a free-standing (111) film of 5 cation layers cut from polar orthorhombic (Pca21) Hf0.5Zr0.5O2, polar axis c, Hf and Zr in alternate planes, with 1 × (O²⁻ added on the positive face and O²⁻ taken off on the negative face) per 45 Å² cell / r2SCAN+rVV10 (remark: not checked against measurements; the k-mesh can miss a band edge) / electron affinity (from the bulk band edge, polarization's positive face) 1.76 eV / electron affinity (from the bulk band edge, polarization's negative face) 1.49 eV